Calculated properties

TcFe4 [Fmmm], (117) surface | r²SCAN | vacuum work function: 4.66 eV